When TiO2-II (No. 60) (+1.5% (100) biaxial strain, out-of-plane dimension fixed) is calculated with Buckingham (force field), the elastic strain energy is 6.703 meV atom⁻¹ and the direction-averaged in-plane stress σ_ip (positive for tension) is 6.892 GPa.
We ran revPBE on orthorhombic TiBaO3 (+2.4% (100) biaxial strain, out-of-plane dimension fixed) and found that its elastic strain energy is 6.446 meV atom⁻¹ and its direction-averaged in-plane stress σ_ip (positive for tension) is 2.857 GPa.